DFT results

Within r2SCAN, missing O atom near the interface of a GeO2 film on Ge(001) (0.6 Å into the amorphous GeO2 from interface 1, total charge 0, reaction: among the atoms of Ge-Ge + HCl, a step that breaks Ge-Ge and O-H and forms Ge-Cl, Ge-O, Ge-H and Ge-O) (remark: one path at one site in one model; a more direct path may be much lower; may include a change elsewhere in the stack; not checked against measurements) is found to have a forward activation energy of 0.42 eV and an ETS − EFS of 2.13 eV.

Within r2SCAN+rVV10 with HSE06 band edges, the W_i defect in α-bismuth(III) telluride (remark: a lower state may be missing; a further charge may be stable; this method missed its lab check) is found to have a maximum stable charge state of 3 e and a lower limit of the stable charge states of 0.00 e.

Within LDA, wurtzite GaN with Ca on 16.7% of the cation sites and Hf on 16.7% of the cation sites ((0001) film at -2% biaxial strain, one quasi-random Ga32Ca8Hf8N48 cell, uniform polarization reversal through the layered hexagonal structure) (remark: not checked against measurements) is found to have a ΔEsw (switching barrier) of 412.7 meV per formula unit, an E_reversed − E_initial (dopants fixed in place) of -2.3 meV per formula unit and a c-axis spontaneous polarization, half the polarization change on switching of 126.7 μC cm⁻².

Within harmonic transition-state theory on rev-vdW-DF2, the reaction AlH3(N(CH3)3)* → AlH3* + N(CH3)3* on Al-terminated D023-ZrAl3(110) (remark: this method missed its lab check on barriers) is found to have a log10 of the forward rate coefficient in s⁻¹ at 200 °C of 6.0, a log10 of the forward rate coefficient in s⁻¹ at 300 °C of 7.2, a log10 of the forward rate coefficient in s⁻¹ at 400 °C of 8.1, a base-10 logarithm of the per-site reverse rate constant in s⁻¹ at 300 °C and unit coverages of 5.1 and a log10 of the reactive sticking coefficient at 300 °C of 0.0.